DFT results

tetragonal Pd2 Pt1 Zr1 (space group P4/mmm) by PBEsol => electronic density of states near the Fermi level (within about 0.4 eV) 0.476 states/eV per atom